Calculated properties

F-doped Σ9 (114)[1-10] symmetric tilt grain boundary of fcc Rh, solute at the most compressed Rh site of the GB, 1 atom per 1.23 nm²; r2SCAN (remark: this method missed its lab check); E_seg relative to a substitutional site in bulk Rh (negative if bound) -0.66 eV
gas-phase bond fission of LuI2 yielding LuI + I; CCSD(T)//ωB97X-D3(BJ) (remark: not checked against measurements); bond strength (BDE, 0 K) 2.97 eV
the gas-phase addition MoOCl4 + NH3 → Mo(NH2)(OH)Cl4; PBE0-D3(BJ)//ωB97X-D3(BJ) (remark: not checked against measurements); singlet TS enthalpy relative to isolated reactants (T = 298 K) 138.3 kJ/mol
Hf-site Al in O-enriched Mo(110)/m-HfO2(010)/Mo(110) (+5.6 O/nm²), in m-HfO2, 3.3 Å from the outermost atomic plane of the electrode at interface 1, coordinated by 7 O, 9.4×10¹³ cm⁻²; HSE06 (remark: one site in one model; includes another atom's leaving its site; a hybrid's energy for a metal is a doubtful reference; not checked against measurements); formation energy at the electrode's Fermi level, against fcc Al and hcp Hf 1.98 eV